Simulation summary

With r²SCAN+rVV10, we obtain for a vacuum-separated HfO$_2$ (101) slab containing 5 cation planes and constructed from the tetragonal structure (space group P42/nmc) (indices for (a, b, c) = (3.6, 3.6, 5.2) Å, 4 H$_2$O(ads) per 45 Å² on each side) (remark: not checked against measurements; it may have no barrier to the lower form; some molecules are loosely bound and turn easily; sensitive to the arrangement of H; only metastable) an ECoN in cation layer 1 (numbered from the side with the higher vacuum level) of 6.6, an ECoN in cation layer 2 (numbered from the side with the higher vacuum level) of 6.5, an ECoN in cation layer 3 (numbered from the side with the higher vacuum level) of 6.6, an ECoN in cation layer 4 (numbered from the side with the higher vacuum level) of 6.5 and an ECoN in cation layer 5 (numbered from the side with the higher vacuum level) of 6.5.